formula, symmetry, theory, mean ε2 of the transitions between bands from 800 to 2500 nm, mean absorption of a small sphere in water from 700 to 1350 nm [μm² per μm³], mean absorption of a small sphere in water from 400 to 700 nm [μm² per μm³]
MnCoB3, Cmcm, r²SCAN, 32.6, 4.4, 14.8